compound  symmetry  case  theory  result  measured
HfTi₂Al intermetallic  I4/mmm  (001) slab  DFT (r2SCAN)  surface energy 1.9 J/m²  -
Sr2BiRuO6  C2/m  -  DFT (r2SCAN)  largest atomic moment 1.60 μB; magnetisation 0.00 T; lead of parallel spins over the best other order -35 meV per magnetic atom  -
TiSi₂O₆  C2  (001) slab  DFT (r2SCAN)  ionization potential 8.4 eV  -
magnesium platinum fluoride (Mg₄PtF₁₂)  P2₁2₁2  -  DFT (r2SCAN)  net moment 0.0 μB per atom  -
CsVF3  P63/mmc  -  r2SCAN+U  net moment 0.0 μB per atom  -
lanthanum lutetium molybdenum antimonide (La₃Lu₃MoSb₂)  P6̄2m  (0001) slab  DFT (r2SCAN)  surface energy 1.1 J/m²  -
LiMg₂(OH)₂F₃  P3m1  -  r2SCAN+rVV10  density 2.45 g/cm³; energy above competing phases 103 meV/atom; cohesive energy 4.49 eV/atom  -
MgHf4N2S4  P2/m  (11-2) surface  DFT (r2SCAN)  surface energy 0.8 J/m²  -
Mg₅SeS₄  R3m  -  HSE06+D3  energy of formation -1.6 eV per atom  -
silver indium ditelluride  Pna2₁  -  hybrid DFT (HSE06)  calculated band gap 1.1 eV  AgInTe2 (chalcopyrite, I-42d): band gap = 0.96 eV
Be3TeSe2  Cc  -  HSE06 with spin-orbit coupling where it matters, averaged at 300 K, over all directions  mean hole mass in HSE06 0.49 mₑ  -
Sm₆Os₅Be₇ intermetallic  P6₃/mcm  (213̄0) slab  DFT (r2SCAN)  surface energy 1.3 J/m²  -
ZnSn3O7  P-1  (010) surface  DFT (r2SCAN)  surface energy 1.3 J/m²  -
thorium nickel germanide (ThNiGe₂)  Cmcm  (110) slab, without spin polarization  DFT (r2SCAN)  work function 3.2 eV  -
cesium gallium sulfide (Cs₇Ga₉S₁₆)  P2  -  hybrid DFT (HSE06)  calculated least direct gap 3.66 eV; calculated band gap with spin-orbit coupling 3.53 eV  -
titanium niobium carbide (TiNb₂C₂)  C2/c  -  DFT (r2SCAN)  net moment 0.0 μB per atom  -